Calculated properties

DFT-PBEsol predicts that NiCo2RuSi2 [P3m1] (remark: without LO-TO splitting) has a top zone-centre optical mode of 379 cm⁻¹.